{"compound": "aqueous [ZrF7]³⁻", "system": "capped octahedral, singlet", "method": "B3LYP-D4/C-PCM with 12 explicit outer waters", "mean length of the Zr–F bonds [Å]": 2.091, "number of hydrogen bonds donated to outer-sphere water molecules": 0.00, "hydrogen-bond number NHB (donor: outer waters, acceptor: solute)": 11}